Computed values

crystal & symmetry & system & method & result \\
\hline
MgZnS2 & P3m1 & +3% uniaxial strain along [1-100], other dimensions held & RS-DDH & computed band gap 3.9 eV \\
SnPbGe2Si8 & P1, no. 1 & +1.2% (010) biaxial strain & PET-OMat-S (machine-learned potential) & lowest optical phonon at the zone centre (negative if imaginary) 56.39 cm⁻¹ \\